First-principles data

amorphous SiO$_{2}$ with a methylated surface, used as a model of SiOCH, having 2.8 Si-CH$_{3}$ and 1.4 OH per square nanometer, inhibitor layer of butyltrihydroxysilane (bound by Si(nBu)(OH)3 → SiC4H11O3* + H*, opening a bond of the surface), surface cell area 1.45 nm²
functional: rev-vdW-DF2//r2SCAN+rVV10
remark: r2SCAN+rVV10 missed its lab check on layers' densities and losses; one patch of a glass that a learned potential made; the slab may have a lower form
number of molecules per unit area at saturation (until sites run out or further molecules gain over 0.5 eV less than the first): 2.8 molecules per nm²